Calculated properties

PBE gives Sn<sub>4</sub>S<sub>7</sub>O (space group P1, no. 1) an energy of mixing from SnO2 and SnS2 in the Pbcn structure of 61.10 meV/atom.